Calculated properties

1. tetragonal Cu5Zn2Al (space group I4/mmm), (100)-oriented surface, 5.6 Å thick: r2SCAN (remark: doubtful) density of states within about 0.2 eV of the Fermi energy 0.283 states/eV per atom
2. orthorhombic LaGa4Al (space group Cmcm), (110)-oriented surface, 8.6 Å thick: r2SCAN+SOC (remark: doubtful) density of states within about 0.2 eV of the Fermi energy 0.245 states/eV per atom
3. rhombohedral AgSnCl3 (space group R-3): PBEsol V/N 26.4 Å^3/atom
4. tetragonal CaLaSe2 (space group P4/mmm), neutral calcium on the lanthanum site, 32-atom supercell, referenced to the pure elements: PET-OMat-S (machine-learned potential) E_form -0.07 eV
5. rhombohedral ScZr4Se8 (space group R-3m), neutral selenium vacancy (4-fold site), 26-atom supercell, referenced to the pure elements: LDA (remark: doubtful: it includes the strain energy of another functional's geometry) E_form 4.15 eV
6. tetragonal KLaTi2O6 (space group P4/mmm), neutral titanium vacancy, 40-atom supercell: r2SCAN average outward displacement of the defect's nearest neighbors 0.113 Å, greatest distance moved by any host atom 0.230 Å
7. tetragonal Sc2TiAs3 (space group I4/mmm), (110)-oriented surface, 5.3 Å thick: MVS computed E_gap 0.00 eV
8. rhombohedral In2S2Se (space group R-3m), 2D slab, 2-layer: HSE06+D3 (remark: doubtful: the cells may differ in a second way, such as a distortion that only some of them made, so their differences needn't come from the stated change) average nearest-neighbor distance 2.533 Å, geometric thickness (center to center of the outermost atoms) 15.54 Å, mean interlayer spacing ⟨d⟩ 9.335 Å
9. triclinic LaRhAl11 (space group P-1), neutral aluminum vacancy (next to 9 Al, 2 La and 1 Rh), 26-atom supercell: MS1 density of states within about 0.4 eV of the Fermi energy 0.394 states/eV per atom
10. tetragonal MnFe4Al3 (space group P4/mmm), (110)-oriented surface, 6.0 Å thick: HSE06 (remark: doubtful) work function 4.53 eV
11. monoclinic HfZrVTe6 (space group Cm): PBEsol+DMFT computed E_gap 0.00 eV
12. monoclinic PbSnSSe (space group Pm), neutral lead on the tin site (next to 3 Se), 32-atom supercell: HISS computed largest gap near EF 1.240 eV, computed electronic gap between occupied and empty levels 1.240 eV